formula; symmetry; system; method; remark; result
hydroxylated monoclinic ZrO2(-111), with 4.5 bridging OH per nm²; -; C atom (bonded to 4 C) of intact adsorbed tBuCOOH, coverage 0.75 per nm²; HSE06 ΔSCF on r2SCAN+rVV10 geometries; "its lab check passed, but had no case like this; at best metastable, as a reacted form is lower"; core-level C 1s binding energy (from the vacuum level of the adsorbate-free surface, calibrated to one measured line) 290.73 eV
hydroxylated bixbyite Y2O3(111), with 3.1 bridging OH per nm²; -; "band of the antisymmetric Si-C stretch of CH3 bonded to Si (mixed with the rock of CH3 bonded to Si; 2 modes per cell) at the reacting site after the step O-H* + SiMe3(NMe2) → O-SiMe3* + HNMe2, 1.9 nm² cell"; rev-vdW-DF2; "such values missed their lab check in r2SCAN+rVV10; the product may have lower forms"; harmonic wavenumber (intensity-weighted mean) 653 cm-1
clean W(110); -; C atom (bonded to 3 H and C) of intact adsorbed BuNH2, coverage 0.88 per nm²; r2SCAN on r2SCAN+rVV10 geometries; the hole is probably overscreened in this small cell; "Bader charge of C (with the core hole, counting its charge) -1.12 e; adsorbate's gain of Bader electrons with the core hole (which overstates the charge transfer) 0.32"
MoSi2; I4/mmm; cleavage through a sheet of Sn on Si sites in the (001) plane, C11b structure, 2.44 Sn per nm² or 1 per 4 primitive cells of the plane, neutral cell, cut between atomic planes 1.33 Å apart, with Si outermost on both sides; PBEsol on rescaled r2SCAN geometries; not checked against measurements; "change in the rigid work of separation per Sn atom (from the pure crystal's) -1.55 eV; peak traction (in rigid separation, estimated at r2SCAN's peak opening) 31.6 GPa; relative change in the peak traction (from the pure crystal's, estimated at r2SCAN's peak opening) -11.8 %"
amorphous La₂Si₂O₇ with one added Rh atom; -; charge +1, mean over cells' lowest sites; r2SCAN meta-GGA; a learned potential made the glass; "Bader charge of Rh 0.51 e; net spin moment 0.0 μB"
Al substituting for Si close to the interface of SiO₂ with the polar 4H-SiC surfaces; -; 0.6 Å into the 4H-SiC from interface 1, the Si face, (0001), of 4H-SiC against SiO2, at a site bonded to 3 C + 1 O; HISS; "one site in one model; shallow levels aren't counted"; "stable charge with the Fermi level at the VBM of 4H-SiC 0.00 e; stable charge with the Fermi level at the CBM of 4H-SiC -1 e"
gaseous AsCl2(OEt); -; name: dichloro(ethoxy)arsine; binary-encounter-Bethe (BEB) theory on G0W0 levels//ωB97X-D3(BJ); not checked against measurements; "electron-impact ionization rate coefficient (Maxwellian electrons, kT = 2 eV) 3.1e-16 m³/s; electron-impact ionization rate coefficient (Maxwellian electrons, kT = 3 eV) 3e-15 m³/s; electron-impact ionization rate coefficient (Maxwellian electrons, kT = 5 eV) 2.2e-14 m³/s; electron-impact ionization rate coefficient (Maxwellian electrons, kT = 10 eV) 1.2e-13 m³/s"
the reaction AlHI* → AlH* + I* on Al/Cu-terminated η2-CuAl(001) (axes b < c < a); -; -; RPBE//rev-vdW-DF2; -; activation barrier from the adsorbed reactant 0.31 eV
Ruddlesden-Popper Sr3Ti2O7; -; (001) film clamped to the lattice of SrRuO3, space group I4/mmm, the ideal Ruddlesden-Popper cell's axes a ≤ b; GGA-PBEsol; "the same calculation in r2SCAN+rVV10 missed its lab check; r2SCAN+rVV10 missed a lab check of how strain shifts anatase's soft mode"; "soft-mode share of the ionic permittivity along a 0.86; soft-mode share of the ionic permittivity along b 0.86"
ordered In₀.₇₅Al₀.₂₅As; No. 215; Mn incorporated on the Al sublattice, an ordered alloy; r2SCAN+rVV10; -; "unpaired electrons (charge 0) 4; unpaired electrons (charge -1) 5; local moment on the Mn atom (charge 0, in its PAW sphere) 3.97 μB; local moment on the Mn atom (charge -1, in its PAW sphere) 4.25 μB"
ZnO:I (P6₃mc) with [I] = 5.9×10²⁰ cm⁻³ (1.39% of O sites); -; periodic array of neutral dopants, at the undoped r2SCAN lattice, no spin-orbit coupling; r2SCAN meta-GGA; not checked against measurements; "shift of the valence band edge on doping (aligned at the host's cores) 0.007 eV; spectral weight kept by the valence band edge 95 %; share of the valence band edge on I 0.4 %; shift of the conduction band edge on doping (aligned at the host's cores) 0.018 eV; spectral weight kept by the conduction band edge 97 %; share of the conduction band edge on I 0.7 %"
(110)-oriented CaTiO₃/CaZrO₃ perovskite superlattice; -; 1 and 1 cation planes in turn, stress-free, space group P21/c, pseudocubic axes a ≤ b, single domain at 0 K and fixed strain; GGA-PBEsol; "the same calculation in r2SCAN+rVV10 missed its lab check; r2SCAN+rVV10 overestimates undoped CaTiO3's permittivity"; "mean static permittivity 35.9; static permittivity normal to the layers 38.7; static permittivity along a 39.6; static permittivity along b 40.4; static permittivity along c 27.9"
a Ge vacancy near the interface of SiO2 on Si0.5Ge0.5(001) strained to Si; -; 2.1 Å into the Si0.5Ge0.5 from interface 1, at a site bonded to 2 Ge + 2 Si; r2SCAN meta-GGA; "one site in one model; the defect moves or rebonds away from this site; includes a wider rearrangement of the stack; the carrier is trapped on other atoms nearby; its rebonding leaves an atom further out short of a bond; the same calculation in HSE06 missed its lab check"; transition level above valence band of Si0.5Ge0.5 (0/-1) 0.04 eV
bare (101) surface of anatase TiO₂; -; "reaction SiCl3* → SiCl2* + Cl* (further dissociation; following Si2Cl6 → SiCl3* + SiCl3*; the grafted Si is bonded to one O of the surface; SiCl3 = trichlorosilyl), 1.16 nm² cell"; HSE06-D3(BJ)//r2SCAN+rVV10; "not checked against measurements; its electronic state is in doubt; other bonds change too; the initial surface has a lower form"; reaction energy -1.53 eV
extra O atom at an interstitial site near the amorphous La₂O₃/amorphous SiO₂ interface; -; 4.8 Å into the amorphous SiO2 from interface 2, bonded to 1 O + 1 Si at charge 0, bonded to 2 Si at charge -2; HISS; "one site in one model; includes a wider rearrangement of the stack; the defect moves or rebonds away from this site; not converged with the cell's size; its depth differs with its charge; the same calculation in HSE06 missed its lab check"; transition level above valence band of amorphous La2O3 (0/-2) 1.04 eV
amorphous In-Ga-O with In:Ga = 2:1; -; "Ga atom (bonded to 5 O; 2.49 Å from the defect) at interstitial H (charge +1; as a hydroxyl; nearest metals Ga at 2.5 Å, In at 2.7 Å, In at 2.8 Å, Ga at 3.1 Å and In at 3.1 Å)"; LAK on r2SCAN geometries; "such values missed their lab check; a learned potential made the glass; includes a lasting rearrangement of the glass; the sign means little, as η is near 1"; quadrupole coupling C_Q of ⁷¹Ga 14.3 MHz
rhombohedral yttrium oxyfluoride; -; vanadium incorporated on the Y sublattice; r2SCAN meta-GGA; -; "distance from the V atom to its nearest neighbour, O (charge +2) 1.72 Å; displacement of the V atom from the lattice site (charge +2) 0.70 Å; distance from the V atom to its nearest neighbour, O (charge +1) 1.78 Å; displacement of the V atom from the lattice site (charge +1) 0.56 Å; distance from the V atom to its nearest neighbour, O (charge 0) 1.96 Å; displacement of the V atom from the lattice site (charge 0) 0.31 Å"
clean Ir(111); -; band of the umbrella of CH3 bonded to Si (3 modes per cell) at the reacting site before the step SiMe3* → SiMe2* + Me* (earlier: SiMe3(NMe2) dissociates at its bond to NMe2), 1.0 nm² cell; rev-vdW-DF2; not checked against measurements; infrared intensity (per cell, field normal to the surface) 2.1 km/mol
amorphous In-Ga-Zn-O (In:Ga:Zn = 1:2:1); -; "O atom (of a hydroxyl; neighbours Ga at 1.88 Å (which has 4 O), Zn at 2.07 Å (4 O); H at 0.969 Å; 0.97 Å from the defect) at interstitial H (charge -1; as a hydroxyl; nearest metals Ga at 2.4 Å, Zn at 2.6 Å, In at 3.0 Å, Ga at 3.1 Å and Ga at 3.5 Å)"; r2SCAN ΔSCF; "a learned potential made the glass; it may ionize in a larger cell; metals trap two of the electrons, and in HSE06 such forms are almost never as stable as charge +1; without the cell's charged background, about 0.2 eV higher per unit of positive charge"; core-level O 1s binding-energy shift (relative to its element's mean in the defect-free film) 1.83 eV
monoclinic HfO₂(001) fluorinated with 7.6 bridging F per nm², then with O replaced by 2 F at a density of 5.7 per nm²; -; recoil ejection of HfF from the surface, kick along the outward normal to the group HfF as a whole, which has 2 Hf-O and 5 Hf-F bonds to the surface and whose Hf lies 1.61 Å below the highest atom, 1.06 nm² cell at 0 K, one trajectory after a recoil of 7.658 eV, the departing fragment being the kicked atoms with any ligands that hung on them, less any that have broken away; r2SCAN molecular dynamics; may be off, as the trajectory didn't conserve energy well; "magnetic moment within the departing fragment's atomic spheres (at 242.04 fs) 0.00 μB; magnetic moment within the departing fragment's atomic spheres (at 308.03 fs) 0.00 μB"
transition state of the gas-phase oxidative addition Ir(C2H4)Cp + CH4 → IrH(C2H4)(CH3)Cp; -; singlet path, step 2 of 2; ωB97X-D3(BJ); -; "C-H distance (bond that the reaction breaks) 1.34 Å; C-H Mayer bond order (bond that the reaction breaks) 0.53; Ir-C distance (bond that the reaction forms) 2.26 Å; Ir-C Mayer bond order (bond that the reaction forms) 0.47; Ir-H distance (bond that the reaction forms) 1.64 Å; Ir-H Mayer bond order (bond that the reaction forms) 0.48"
β-Si₃N₄ (0001) with surface densities of 6.0 F and 6.0 NH per square nanometre; -; one impact of a neutral 25 eV Ar atom, incident along the normal, on a line that passes 0.15 Å from H 0.7 Å above the top and 0.52 Å from N 0.2 Å below the top, slab at 0 K; RPBE molecular dynamics; "not checked against measurements; one trajectory, not a mean"; "greatest depth of the Ar (below the host's highest atom, negative above it) -0.12 Å; greatest recoil energy of any of the slab's atoms 4.86 eV"
wet-etch step in which aqueous F⁻ breaks the Hf-O bond of the HfO₂ cluster model Hf(OH)₃-OHf(OH)₃; -; 4 further explicit waters, etchant at 1 mol/L, a path on which the metal first binds the new group; LC-ωPBE-D3(BJ)/SMD//B3LYP-D4; "this method missed its lab check; the change with temperature is unreliable; the metal has fewer neighbors than in many solids, so may react far more easily than its film; the metal may hold too few waters; ωB97M-V's barriers on metals are below measured ones; forms with a further bridge, which can be much lower, were left out"; log10 of the Eyring rate per bond in s⁻¹ (80 °C, 1 mol/L of etchant) 3.9
reconstructed F-terminated a-SiO₂ surface; -; one impact of a neutral 15 eV Ar atom, incident along the normal, aimed at a point 0.1 Å from the highest atom, which is F, on a line that passes 0.10 Å from F 0.8 Å above the top and 1.02 Å from Si 0.4 Å below the top, slab at 0 K, at the moment of the greatest force on the projectile; r2SCAN molecular dynamics; "the total energy wasn't well conserved; one trajectory, not a mean; a learned potential made the glass"; kinetic energy of the projectile 5.92 eV